[DFT-LDA] 8-formula-unit SrZrO₃ perovskite supercell with 6 Ba substituted for Sr, one quasi-random structure, cell and atomic positions fully optimized (remark: not checked against measurements): total energy minus the combined energy of 0.25 SrZrO₃ and 0.75 BaZrO₃, each in the perovskite structure = 43.3 meV per formula unit